Computed values

## In-doped wurtzite GaN with In on 41.7% of cation sites, cell and ions relaxed to zero stress, single Ga₂₈In₂₀N₄₈ SQS cell
r2SCAN+rVV10 results
remark: not checked against measurements
ε⊥(0) relative to c at fixed strain: 11.03
static dielectric tensor component ε33 at fixed strain: 12.18

## wurtzite-type AlN with magnesium substituted on 25% and hafnium on 25% of the cation sites, cell and ions relaxed to zero stress, single Al₂₄Mg₁₂Hf₁₂N₄₈ SQS cell
DFT (r2SCAN) results
ε⊥(0) relative to c at fixed strain: 9.34
static dielectric tensor component ε33 at fixed strain: 14.28

## wurtzite AlN:La with 16.7% cation substitution and La columns running along the c axis, fully relaxed Al₄₀La₈N₄₈ supercell
r2SCAN+rVV10 results
ε⊥(0) relative to c at fixed strain: 11.53
static dielectric tensor component ε33 at fixed strain: 11.98

## wurtzite AlN with Lu on 50% of the cation sites, stress-free, one quasi-random Al24Lu24N48 cell
r2SCAN+rVV10 results
ε⊥(0) relative to c at fixed strain: 10.13
static dielectric tensor component ε33 at fixed strain: 13.92

## Y-doped wurtzite AlN with Y on 16.7% of cation sites, (0001) film, +1% epitaxial strain, one Al₄₀Y₈N₄₈ SQS supercell
DFT (r2SCAN) results
remark: not checked against measurements
ε⊥(0) relative to c at fixed strain: 9.33
static dielectric tensor component ε33 at fixed strain: 11.69

## wurtzite AlN doped with Sc (25% of all cation sites), with the dopants filling adjacent c-planes in sequence, fully relaxed Al₃₆Sc₁₂N₄₈ supercell
r2SCAN+rVV10 results
ε⊥(0) relative to c at fixed strain: 9.38
static dielectric tensor component ε33 at fixed strain: 10.30

## Y-doped wurtzite Al₀.₆₇Sc₀.₃₃N with Y on 16.7% of cation sites, (0001) film, +2% epitaxial strain, one Al₂₄Sc₁₆Y₈N₄₈ SQS supercell
DFT (PBEsol) results
remark: not checked against measurements
ε⊥(0) relative to c at fixed strain: 11.64
static dielectric tensor component ε33 at fixed strain: 21.27

## wurtzite Al0.75Sc0.25N with Be on 2.08% of the cation sites and O on 2.08% of the anion sites, stress-free, one quasi-random Al35Sc12BeN47O cell
r2SCAN+rVV10 results
ε⊥(0) relative to c at fixed strain: 8.99
static dielectric tensor component ε33 at fixed strain: 11.99

## wurtzite-type AlN with magnesium substituted on 8.33% and zirconium on 8.33% of the cation sites, (0001) film, -2% epitaxial strain, one Al₄₀Mg₄Zr₄N₄₈ SQS supercell
DFT (PBEsol) results
remark: not checked against measurements
ε⊥(0) relative to c at fixed strain: 8.93
static dielectric tensor component ε33 at fixed strain: 11.29

## wurtzite GaN with In on 50% of the cation sites, stress-free, one quasi-random Ga24In24N48 cell
hybrid DFT (HSE06) results
remark: not checked against measurements
ε⊥(0) relative to c at fixed strain: 10.57
static dielectric tensor component ε33 at fixed strain: 11.80

## wurtzite-type AlN with zinc substituted on 4.17% and tin on 4.17% of the cation sites, cell and ions relaxed to zero stress, single Al₄₄Zn₂Sn₂N₄₈ SQS cell
DFT (LDA) results
ε⊥(0) relative to c at fixed strain: 8.37
static dielectric tensor component ε33 at fixed strain: 9.90

## In-doped wurtzite GaN with In on 8.33% of cation sites, (0001) film, +1% epitaxial strain, one Ga₄₄In₄N₄₈ SQS supercell
DFT (r2SCAN) results
remark: not checked against measurements
ε⊥(0) relative to c at fixed strain: 10.22
static dielectric tensor component ε33 at fixed strain: 11.10